First-principles data

Calculations on Cu5NiAl2 [Pn-3m] with PET-OMat-S (machine-learned potential) yield an energy of formation of -0.22 eV/atom.
With PBEsol+D3(BJ), we obtain for an isolated sheet of BiSbSe2Te [R3m] (1L) an energy of formation of -0.11 eV/atom.